First-principles data

Crystal & Space group & System & Theory & Substitution energy [eV] \\
\hline
Ba$_{2}$IrCu & #160 & Au substitutional on Cu ($\mathrm{Au_{Cu}}$), 1 in 7 & PBEsol & -0.55 \\